Compound, Space group, Case, Functional, Remark, Result
Sr₃Sc₂O₇, "I4/mmm, tetragonal", -, LAK, "doubtful: the average over energy may be far from the value at the Fermi level itself, and can even change the other way", density of states within about 0.4 eV of the Fermi level 0.937 states/eV per atom
C₂₈H₁₅N₅, "P-1, triclinic", 1 GPa, rVV10, -, density of states within about 0.4 eV of the Fermi level 0.099 states/eV per atom
CoPt₂Ni₃Si₆, "P4mm, tetragonal", "under uniaxial strain of +1% in the [110] direction, other dimensions fixed", PBEsol, -, "density of states within about 0.4 eV of the Fermi level 0.302 states/eV per atom; energy relative to the unstrained cell 1.237 meV/atom; uniaxial stress, positive in tension 3.254 GPa"
Ti₄Al₂CN, "P-31m, trigonal", 5 GPa, PBEsol, -, density of states within about 0.4 eV of the Fermi level 0.411 states/eV per atom
CaGaSn, "P6₃/mmc, hexagonal", 1 GPa, HSE06, doubtful, density of states within about 0.4 eV of the Fermi level 0.113 states/eV per atom
ZrTaSn2S8, P2/m, -, r2SCAN+D3(BJ), -, density of states within about 0.4 eV of the Fermi level 0.197 states/eV per atom
pyrite iridium(IV) oxide, -, 5 GPa, r2SCAN, -, density of states within about 0.4 eV of the Fermi level 0.613 states/eV per atom
TiHfZrTaSe₈, "Cm, monoclinic", 1 GPa, BEEF-vdW, -, density of states within about 0.4 eV of the Fermi level 0.376 states/eV per atom
Fe₄Co₃PdB₄, "Amm2, orthorhombic", applied [100]–[010] shear of +5.4%, PBEsol, -, density of states within about 0.4 eV of the Fermi level 0.898 states/eV per atom; spin polarisation near the Fermi level -31.50 %; largest spin moment on one atom 1.864 μB; energy relative to the unstrained cell 9.541 meV/atom; shear stress 6.317 GPa
NbMo₂O₆, "P4₂/mnm, tetragonal", "biaxial ε∥ = +3%, (100) plane", OFR2, -, density of states within about 0.4 eV of the Fermi level 0.372 states/eV per atom
Ga₃B₅N₆Sb₂, "Pm, monoclinic", 2.5 GPa, LDA, -, density of states within about 0.4 eV of the Fermi level 0.147 states/eV per atom
La₃TiSb₅, "P6₃/mcm, hexagonal", -, LAK, doubtful, density of states within about 0.4 eV of the Fermi level 0.368 states/eV per atom